At the DFT (PBEsol) level, Zn3HgS4 [Pm, no. 6] (at 1.5 GPa) shows a length of lattice vector a of 6.332 angstrom, a b lattice parameter of 3.827 angstrom, a c-axis length of 6.688 angstrom, a mass density of 5.380 g/cm3, an average nearest-neighbor distance of 2.328 angstrom and a shortest Zn nearest-neighbour distance of 2.278 angstrom.

At the DFT (r2SCAN) level, TlMgCa6 [R-3m, no. 166] (+1.5% (0001) biaxial strain) shows a length of lattice vector a of 5.889 angstrom, a c-axis length of 28.32 angstrom, a mass density of 2.748 g/cm3, an average nearest-neighbor distance of 3.501 angstrom, a shortest Tl nearest-neighbour distance of 3.405 angstrom and a longest Tl–neighbour distance in the first coordination sphere of 3.576 angstrom.

At the DFT (r2SCAN) level, SnSi2GeO8 [P-1, no. 2] shows a length of lattice vector a of 4.414 angstrom, a b lattice parameter of 5.196 angstrom, a c-axis length of 5.198 angstrom, a mass density of 5.669 g/cm3 and an average nearest-neighbor distance of 1.806 angstrom.

According to rVV10, In3Au3Co2 [P3m1, no. 156] (+1.5% [0001] uniaxial strain) has a length of lattice vector a of 3.895 angstrom, a c-axis length of 13.14 angstrom, a mass density of 10.13 g/cm3, an average nearest-neighbor distance of 2.651 angstrom, a shortest Au nearest-neighbour distance of 2.478 angstrom and a longest Au–neighbour distance in the first coordination sphere of 3.061 angstrom.

According to DFT (PBEsol), ZnHgSSe [R3m, no. 160] (-1.2% [0001] uniaxial strain) has a length of lattice vector a of 4.050 angstrom, a c-axis length of 20.04 angstrom, a mass density of 6.598 g/cm3, an average nearest-neighbor distance of 2.439 angstrom, a shortest Se nearest-neighbour distance of 2.423 angstrom and a longest Se–neighbour distance in the first coordination sphere of 2.606 angstrom.

At the PBE+U level, La3YV4O16 [C222] shows a length of lattice vector a of 6.543 angstrom, a b lattice parameter of 10.51 angstrom and a c-axis length of 10.57 angstrom.

According to DFT (PBE), Ni2Li3Ge3 [Pn-3m, no. 224] has a length of lattice vector a of 5.907 angstrom.

According to DFT (PBE), SrRuO3 [Imma] has a length of lattice vector a of 5.567 angstrom, a b lattice parameter of 7.876 angstrom, a c-axis length of 5.661 angstrom, a mass density of 6.333 g/cm3, an average nearest-neighbor distance of 2.100 angstrom and a shortest Ru nearest-neighbour distance of 2.006 angstrom. In experiments on SrRuO3 (orthorhombic perovskite, Pnma), the density is 6518 kg/m³.